GdMnAl4 (space group Pmma, No. 51) by r2SCAN meta-GGA → shear modulus 65 GPa, Young's modulus of elasticity 157 GPa